N on the O site (NO) (site 3 of 4) in titanium(IV) oxide-B (x_N = 6.25%) was studied in PBE, where its net spin magnetisation per cell equals 1 μB and its largest atomic spin magnetic moment equals 0.523 μB.
A neutral Cs-site vacancy (VCs) in PtCs2C2 in P-3m1, trigonal (supercell of 30 atoms) was studied in r2SCAN, where its net spin magnetisation per cell equals 0.999 μB and its largest atomic spin magnetic moment equals 0.111 μB.
Within r2SCAN, Ni on the Li site (NiLi) in lithium hydride (LiH) in Fm-3m, cubic (x_Ni = 12.5%) is found to have a net spin magnetisation per cell of 1 μB and a largest atomic spin magnetic moment of 0.758 μB.
Within PBE, Fe on the Ga site (FeGa) (site 3 of 4) in AlGa2As3 in P3m1, trigonal (substituted fraction x = 1/12) (remark: doubtful: the moment doesn't fit the electron count, so bands are partly filled on this k-mesh) is found to have a net spin magnetisation per cell of 4 μB and a largest atomic spin magnetic moment of 2.986 μB.
Within HSE06, As substituting for Se (site 1 of 4) in a sheet of Sn2GeS2Se4 (12.5% As) (remark: doubtful) is found to have a net spin magnetisation per cell of 0.000 μB and a largest atomic spin magnetic moment of 0.000 μB.
Si on the Bi site (SiBi) in BiSbBr6 in R3, rhombohedral (substituted fraction x = 1/4) was studied in HSE06@PBE (remark: doubtful), where its net spin magnetisation per cell equals 1 μB.
Ni on the Zn site (NiZn) (site 1 of 2) in ordered Mg0.5Zn0.5O in R3m, rhombohedral (substituted fraction x = 1/8) was studied in r2SCAN, where its net spin magnetisation per cell equals 2 μB and its largest atomic spin magnetic moment equals 1.604 μB.
Ga substituting for Zn in Li4Zn4As3P in P-43m (6.25% Ga) was studied in PBE (remark: doubtful: the moment doesn't fit the electron count, so bands are partly filled on this k-mesh), where its net spin magnetisation per cell equals 0.748 μB and its largest atomic spin magnetic moment equals 0.144 μB.
A neutral N-site vacancy (VN) (next to 3 Al and 1 Ga) in ordered Ga0.5Al0.5N in R3m, rhombohedral (supercell of 28 atoms) was studied in PBEsol, where its net spin magnetisation per cell equals 0.926 μB and its largest atomic spin magnetic moment equals 0.051 μB.
Ag substituting for Si in GeSiO4 in Cmmm (1 in 4) was studied in PBE (remark: doubtful: the moment doesn't fit the electron count, so bands are partly filled on this k-mesh), where its net spin magnetisation per cell equals 0.500 μB and its largest atomic spin magnetic moment equals 0.176 μB.
Within PBE, a neutral Ga vacancy in InGaZnO4 in R3m (28-atom cell) is found to have a net spin magnetisation per cell of 3 μB and a largest atomic spin magnetic moment of 0.263 μB.
Within PBE+D3(BJ), As on the Te site (AsTe) (next to 3 Mo) in ordered W0.5Mo0.5S1.5Te0.5 in P3m1, trigonal (x_As = 16.7%) (remark: doubtful: the k-mesh, or the interpolation on it, may be too coarse) is found to have a net spin magnetisation per cell of 0.375 μB and a largest atomic spin magnetic moment of 0.068 μB.
A neutral Si-site vacancy (VSi) (site 1 of 3) in silicon(IV) oxide (SiO2) in C2, monoclinic (supercell of 24 atoms) was studied in WC, where its net spin magnetisation per cell equals 2 μB and its largest atomic spin magnetic moment equals 0.445 μB.
B on the Si site (BSi) (site 1 of 3) in ordered Ge1.5Si1.5N4 in Pm, monoclinic (substituted fraction x = 1/6) was studied in PBEsol (remark: doubtful), where its net spin magnetisation per cell equals 0.111 μB and its largest atomic spin magnetic moment equals 0.113 μB.
A neutral Ti antisite on the Pt site (TiPt) in half-Heusler PtTiGe in F-43m, cubic (supercell of 48 atoms) was studied in PBEsol, where its net spin magnetisation per cell equals 4 μB and its largest atomic spin magnetic moment equals 1.012 μB.
N on the O site (NO) in rhombohedral indium sesquioxide (x_N = 8.33%) was studied in LDA, where its net spin magnetisation per cell equals 1 μB and its largest atomic spin magnetic moment equals 0.821 μB.
Within PBE, a neutral Si-site vacancy (VSi) (site 2 of 2) in Si2GeN4 in P2_1/m, monoclinic (supercell of 28 atoms) is found to have a net spin magnetisation per cell of 4.001 μB and a largest atomic spin magnetic moment of 0.649 μB.
P on the Se site (PSe) (site 1 of 2) in ordered MgS0.5Se0.5 in P3m1, trigonal (substituted fraction x = 1/8) was studied in HSEsol (remark: doubtful), where its net spin magnetisation per cell equals 1 μB.
Neutral F in an interstitial position (F_i) in CdLi4Na2Cl8 in I4/mmm, tetragonal (supercell of 30 atoms) was studied in PBE (remark: doubtful), where its net spin magnetisation per cell equals 0.333 μB and its largest atomic spin magnetic moment equals 0.124 μB.
Within PBE, I on the Se site (ISe) in ordered HfS1.6Se0.4 in P-3m1, trigonal (substituted fraction x = 1/6) (remark: doubtful) is found to have a net spin magnetisation per cell of 0.000 μB and a largest atomic spin magnetic moment of 0.000 μB.
Au on the Fe site (AuFe) in ferrous aluminate (FeAl2O4) in Fd-3m, cubic (substituted fraction x = 1/4) was studied in HSE03, where its net spin magnetisation per cell equals 3 μB and its largest atomic spin magnetic moment equals 3.858 μB.
Fe substituting for Mn in rutile MnF2 in P42/mnm (1 in 8) was studied in PBE, where its net spin magnetisation per cell equals 1 μB and its largest atomic spin magnetic moment equals 4.543 μB.
Within PBE, N on the Se site (NSe) in ZnNa2Se2 in Ibam, orthorhombic (x_N = 12.5%) is found to have a net spin magnetisation per cell of 1 μB.
Al on the Si site (AlSi) in magnesium metasilicate (MgSiO3) in R32, rhombohedral (substituted fraction x = 1/8) was studied in PBE, where its net spin magnetisation per cell equals 0.998 μB and its largest atomic spin magnetic moment equals 0.111 μB.
A neutral I-site vacancy (VI) in cesium manganese triiodide (CsMnI3) in P6_3/mmc, hexagonal (supercell of 30 atoms) was studied in PBEsol (remark: doubtful), where its net spin magnetisation per cell equals 0.001 μB and its largest atomic spin magnetic moment equals 4.503 μB.
A neutral Al-site vacancy (VAl) in wurtzite aluminium nitride in P6_3mc, hexagonal (biaxially strained by -1.5% in the (0001) plane, cell of 36 atoms) was studied in PBE (remark: doubtful), where its net spin magnetisation per cell equals 3.001 μB.
A neutral Sn-site vacancy (VSn) in SnHfO4 in Cmmm, orthorhombic (24-atom simulation cell, +3% equibiaxial strain parallel to (001), a {001} plane of the underlying tetragonal lattice) was studied in PBE, where its net spin magnetisation per cell equals 3.998 μB and its largest atomic spin magnetic moment equals 0.752 μB.
Nb on the Te site (NbTe) in trinickel tellurate (Ni3TeO6) in R3, rhombohedral (substituted fraction x = 1/4) was studied in PBEsol (remark: not the ground state), where its net spin magnetisation per cell equals 23 μB and its largest atomic spin magnetic moment equals 1.551 μB.
Vanadium on the Zr site in NbZrCN in P4/mmm, tetragonal (x_V = 25%) was studied in WC (remark: doubtful), where its net spin magnetisation per cell equals 0.001 μB and its largest atomic spin magnetic moment equals 0.001 μB.
Ni on the Li site (NiLi) in ordered Na0.5Li0.5Ta0.5Nb0.5O3 in R3, rhombohedral (substituted fraction x = 1/4) was studied in r2SCAN (remark: doubtful: the moment doesn't fit the electron count, so bands are partly filled on this k-mesh), where its net spin magnetisation per cell equals 1.593 μB and its largest atomic spin magnetic moment equals 1.519 μB.
Within PBE, Cl substituting for O in ZrSiO4 in I41/amd (1 in 24) (remark: doubtful) is found to have a net spin magnetisation per cell of 0.998 μB.
Within r2SCAN+D3(BJ)-ATM, vanadium on the Ge site in ordered Ge0.5Sn0.5O2 in Cmmm, orthorhombic (substituted fraction x = 1/4) is found to have a net spin magnetisation per cell of 1 μB and a largest atomic spin magnetic moment of 0.799 μB.